When the reaction Zn(C2H5)2(g) → ZnC2H5* + C2H5* (dissociative adsorption; ZnC2H5 goes to the P atom and C2H5 to the Ga atom) at the two atoms of one dimer (bare Ga and bare P) on clean GaP(001)-(2×4), heterodimer-terminated (in-plane supercell area of 2.36 nm²) is calculated with r2SCAN+rVV10, the length of the newly formed Zn–P bond in the product is 2.23 Å and the length of the newly formed C–Ga bond in the product is 1.99 Å.